Calculated properties

Crystal, Case, Functional, Remark, "Segregation energy at the most stable site, relative to a substitutional site in bulk Si (negative = favorable segregation) [eV]"
B substituting for Si at the Σ5 (210)[001] symmetric tilt grain boundary in diamond-cubic Si, "charge 0, one solute atom per 0.99 nm²", r2SCAN meta-GGA, "not checked against measurements; a carrier is delocalized, so it depends on the cell's size", -0.15